Computed values

Q: What does PBEsol ΔSCF on r2SCAN geometries give for an indium–vacancy defect pair (In_{Cd}–Va_{Te}) in zinc-blende cadmium(II) telluride (charge -1, atom: Cd with 1 Cd at 2.78 Å and 3 Te at 2.95 to 3.24 Å, 2.1 Å from the defect) (remark: such values missed their lab check, which had only other elements)?
A: The Cd 3d core-level binding energy shift from the defect-free crystal is -0.58 eV.